C18H36La2O18S6 [P-1] / r²SCAN+rVV10 / avg. Bader vol. (La) 17.2 Å3 / avg. Bader vol. (H) 4.8 Å3 / avg. Bader vol. (C) 7.6 Å3 / avg. Bader vol. (O) 15.7 Å3 / avg. Bader vol. (S) 26.1 Å3
SrPdAuGa2 intermetallic [#129] / DFT (r2SCAN) / avg. Bader vol. (Sr) 18.6 Å3 / avg. Bader vol. (Pd) 24.7 Å3 / avg. Bader vol. (Au) 25.2 Å3 / avg. Bader vol. (Ga) 17.5 Å3
lanthanum iridium germanide (La5Ir2Ge) [#140] / DFT (r2SCAN) / avg. Bader vol. (La) 24.9 Å3 / avg. Bader vol. (Ir) 30.1 Å3 / avg. Bader vol. (Ge) 36.2 Å3
CuAu6Zn8 intermetallic [#148] / DFT (r2SCAN) / avg. Bader vol. (Cu) 13.0 Å3 / avg. Bader vol. (Au) 22.1 Å3 / avg. Bader vol. (Zn) 13.8 Å3
Sr2Cu3AuGa4 [P-4m2] / DFT (r2SCAN) / avg. Bader vol. (Sr) 18.4 Å3 / avg. Bader vol. (Cu) 18.2 Å3 / avg. Bader vol. (Au) 25.3 Å3 / avg. Bader vol. (Ga) 19.2 Å3
TbZnSn intermetallic [#194] / DFT (r2SCAN) / avg. Bader vol. (Tb) 18.8 Å3 / avg. Bader vol. (Zn) 18.5 Å3 / avg. Bader vol. (Sn) 32.0 Å3
calcium aluminum fluoride (Ca2AlF8) [#12] / DFT (r2SCAN) / avg. Bader vol. (Ca) 11.3 Å3 / avg. Bader vol. (Al) 3.0 Å3 / avg. Bader vol. (F) 14.1 Å3
BaPb8As6 [R-3] / r²SCAN+rVV10 / avg. Bader vol. (Ba) 26.6 Å3 / avg. Bader vol. (Pb) 31.2 Å3 / avg. Bader vol. (As) 29.8 Å3
yttrium palladium germanide (Y2PdGe2) [#12] / DFT (r2SCAN) / avg. Bader vol. (Y) 16.4 Å3 / avg. Bader vol. (Pd) 22.2 Å3 / avg. Bader vol. (Ge) 24.6 Å3
Hf4C3P [R-3m] / DFT (r2SCAN) / avg. Bader vol. (Hf) 11.6 Å3 / avg. Bader vol. (C) 14.4 Å3 / avg. Bader vol. (P) 20.6 Å3
PdInGa3 [P21/m] / DFT (r2SCAN) / avg. Bader vol. (Pd) 19.2 Å3 / avg. Bader vol. (In) 21.9 Å3 / avg. Bader vol. (Ga) 16.8 Å3
ordered Ba0.5Sr1.5Zn [#99] / DFT (r2SCAN) / avg. Bader vol. (Ba) 39.3 Å3 / avg. Bader vol. (Sr) 31.9 Å3 / avg. Bader vol. (Zn) 49.2 Å3